First-principles data

Task: estimate the RPBE at r²SCAN's lattice result for the C(O)–S(O) center in low quartz (silica) (charge 0, C1 symmetry, atom: the defect's C, with 1 S and 2 Si as neighbours).
Answer: single-atom (Einstein) wavenumber (stiffest axis, with all other atoms held) 985 cm-1

Q: What does r²SCAN with HSE06 band edges give for interstitial Zn in tetragonal PbTiO3 (P4mm) (remark: a lower state may be missing; such peaks were too low in GaN)?
A: The emission peak if radiative (hole capture at charge +1) is 1.74 eV.

Q: What does rev-vdW-DF2 give for the band of the bend of GeH bonded to three Ge (4 modes per cell) at the reacting site before the step Ge-H* + HfCl4 → Ge-HfCl3* + HCl on H/Ge(100)-(2×1) at 1 ML coverage (one H on each dimerized Ge) (cell area 1.3 nm²)?
A: The harmonic wavenumber (intensity-weighted mean) is 520 cm-1.

Q: What does RPBE//rev-vdW-DF2 give for CCCCC* → CCC* + C2* on Si-terminated NiSi₂(111) (remark: not checked against measurements)?
A: The reaction energy (each species adsorbed separately) is 0.50 eV.

Task: estimate the r2SCAN meta-GGA result for an O atom (bonded to 1 In, 1 Ga and 1 Zn; 2.21 Å from the defect) at an O vacancy holding one H (charge +1; as H on metal; the missing O was bonded to 2 Ga and 1 Zn; nearest metals Ga at 1.8 Å, Zn at 2.1 Å, Ga at 2.3 Å, Zn at 2.9 Å and In at 3.2 Å) in amorphous oxide with a metal composition of In:Ga:Zn = 2:1:2 (remark: such values missed their lab check; a learned potential made the glass).
Answer: quadrupole coupling C_Q of ¹⁷O 4.67 MHz and field-gradient asymmetry η 0.86

Q: What does ωB97M-V/C-PCM//B3LYP-D4 with no outer waters give for the aqueous-phase conversion of [CrOF₄(OH)]⁻ to [CrOF₅]⁻ by HF with release of H₂O (remark: not checked against measurements, and ωB97M-V/SMD's mean absolute error on binding constants is 8.1 log units)?
A: The log10 of the equilibrium constant at 25 °C is -3.4.

Q: What does r²SCAN+rVV10 give for one Ga atom on a perfect, vacancy-free 1T-HfSe₂ ML sheet (freestanding) (at the first-order saddle point of the penetration path)?
A: The distance from the sheet's mid-plane is 0.61 Å, the Bader charge of Ga is 0.50 e, the shortest Ga-Se distance is 2.29 Å, the shortest Ga-Hf distance is 2.51 Å and the deformation energy of the sheet is 4.40 eV.

Q: What does ωB97M-V/SMD//B3LYP-D4 with 12 explicit outer waters and a learned potential's vibrations give for the aqueous conversion of [Ta(NH2O)(OH)4(H2O)] (pentagonal bipyramidal, singlet, ligand bound by 1 O on N and 1 amine N) to [Ta(NH2OH)(OH)5] (octahedral, singlet, ligand bound by 1 O on N, protonated at amine N) (balanced by liquid water; ligand, in any protonation state: hydroxylamine) (remark: not checked against measurements; unsure by about 10 kJ/mol)?
A: The standard Gibbs energy change at 25 °C is 9.0 kJ/mol.

Task: estimate the HSE06 ΔSCF on r²SCAN geometries result for an In atom (with a share of the trapped electrons; neighbours O at 2.12, 2.15, 2.23 and 2.42 Å; nearest metal In at 2.95 Å; 1.82 Å from the defect) at an O vacancy holding one H (charge -1; as H on metal; the missing O was bonded to 2 In, 1 Ga and 1 Zn; nearest metals In at 1.5 Å, In at 1.8 Å, In at 2.6 Å, In at 2.8 Å and Ga at 3.4 Å) in amorphous oxide with a metal composition of In:Ga:Zn = 2:3:1 (remark: not checked against measurements; a learned potential made the glass; metals trap two of the electrons, and in HSE06 such forms are almost never as stable as charge +1; without the cell's charged background, about 0.2 eV higher per unit of positive charge).
Answer: core-level In 3d binding-energy shift (relative to its element's mean in the defect-free film) 0.22 eV

Task: estimate the LAK on r²SCAN geometries result for an O atom (bonded to 3 In and 1 Ga; 3.84 Å from the defect) at interstitial H (charge -1; as H on metal; nearest metals Ga at 1.7 Å, In at 1.9 Å, Zn at 2.2 Å, Ga at 3.0 Å and In at 3.4 Å) in amorphous oxide with a metal composition of In:Ga:Zn = 3:1:2 (remark: such values missed their lab check; a learned potential made the glass; the structure isn't a minimum in HSE06; usually not the lowest form at this charge).
Answer: quadrupole coupling C_Q of ¹⁷O -2.29 MHz

Task: estimate the GGA-PBEsol result for perovskite-type CaTiO₃ (P1 phase, (001) film, biaxial strain of +1%, a ≤ b in pseudocubic notation) (remark: not checked against measurements; functionals disagree on how polar it is).
Answer: mean polar displacement of Ti along a 0.062 Å, mean polar displacement of Ti along b 0.060 Å and mean polar displacement of Ti along c 0.004 Å

Task: estimate the transition-state theory on r²SCAN+rVV10 result for one CH4 molecule in H-free amorphous silicon oxycarbide with 9 at.% C (Si42C10O64 model) (at one cell's bottleneck, in a ring of 8 Si, 2 C and 6 O atoms, centred 1.42 Å from the nearest atom of the undisturbed glass, closest contact H to O 2.03 Å) (remark: not checked against measurements; the glass is a bond-switching model; uncertain by an order of magnitude or more; a real film may be far more permeable).
Answer: log10 of the permeability in mol/(m s Pa) (that cell's, dilute gas, 200 °C) -65.2, log10 of the permeability in mol/(m s Pa) (that cell's, dilute gas, 400 °C) -50.5 and log10 of the permeability in mol/(m s Pa) (that cell's, dilute gas, 900 °C) -35.6

Q: What does r²SCAN ΔSCF on r²SCAN+rVV10 geometries give for an F atom (in C5HF6O2, which has no bond to the surface; bonded to C; one of 6 alike) of reacted hexafluoroacetylacetone (enol) (split into C5HF6O2 (with no bond to the surface) and H (on O)) on hydroxylated α-Al2O3(0001), with 15.3 bridging OH per nm² (coverage 0.73 per nm²) (remark: not checked against measurements; other products may be lower)?
A: The core-level F 1s binding-energy shift (relative to F bonded to C in gaseous Hhfac, 1.35 Å from its heavy neighbour) is -1.91 eV, the initial-state part of the F 1s shift (relative to F bonded to C in gaseous Hhfac, 1.35 Å from its heavy neighbour) is -1.26 eV and the final-state (screening) part of the F 1s shift (relative to F bonded to C in gaseous Hhfac, 1.35 Å from its heavy neighbour) is -0.65 eV.

Task: estimate the ωB97M-V/SMD//B3LYP-D4 result for the third transition state in the aqueous cleavage of the Si-O bond of Si(OSiH3)2(NH2)-OSiH3 (a cluster model of silicon oxynitride) by HF with H3O⁺ (3 further explicit waters, etchant at 1 mol/L, its parts already together, associative path; at this point: H transfer).
Answer: Si-O Wiberg bond order (bond to the leaving group) 0.49, intrinsic atomic orbital charge on the central Si 1.84 e and intrinsic atomic orbital charge on the leaving O -0.90 e

Q: What does scalar-relativistic Hartree-Fock give for an isolated F⁰–Cd⁰ atom pair (vs. Ecm, classical scattering on the repulsive part of V(r), lowest state found) (remark: not checked against measurements)?
A: The momentum-transfer cross section (at 100 eV) is 3.16 Å², the momentum-transfer cross section (at 300 eV) is 1.84 Å², the momentum-transfer cross section (at 1000 eV) is 0.919 Å² and the momentum-transfer cross section (at 3000 eV) is 0.426 Å².

Q: What does r²SCAN on r²SCAN+rVV10 geometries give for a surface Ga atom (bonded to 3 Sb; 0.8 Å below the surface's top heavy atom; one of 6 alike) of bare GaSb(110)?
A: The Bader charge of Ga (ground state) is 0.32 e.